The (100) surface of YGe (Pnma) (7.9 Å film) was studied in HSEsol, where its work function equals 2.44 eV. Within DFT-PBEsol, SiSn (Pnnm) is found to have a calculated band gap of 0.40 eV. The point defect In_Sn in nickel tin selenide Ni6SnSe2 (Cm) (1 out of 4) was studied in DFT-r2SCAN, where its density of states within about 0.4 eV of the Fermi level equals 0.690 states/eV per atom. Ag3SF2 (Immm) was studied in DFT-PBEsol, where its volume equals 15.6 Å³ per atom. Within DFT (LDA), the nickel hafnium arsenide NiHfAs2 (P4/nmm) is found to have an elastic constant C33 of 221.6 GPa, an elastic constant C44 of 79.66 GPa, a Poisson's ratio (Hill average) of 0.309, a longitudinal speed of sound in a polycrystal of 4.851 km/s, a transverse speed of sound in a polycrystal of 2.549 km/s and an elastic Debye temperature of 342.4 K. Within DFT-r2SCAN, the (001) surface of Au3Ag2In2 (C2/m) (13.2 Å film) is found to have a density of states within about 0.2 eV of the Fermi level of 0.291 states/eV per atom. LaAlGe (P63/mmc) was studied in optB88-vdW, where its density of states within about 0.4 eV of the Fermi level equals 0.369 states/eV per atom. Within r²SCAN+D3(BJ)-ATM+SOC, the point defect Zr_Sb^× in Zr4AlC2Sb (P-6m2) (simulation box of 32 atoms) is found to have a density of states within about 0.4 eV of the Fermi level of 0.475 states/eV per atom.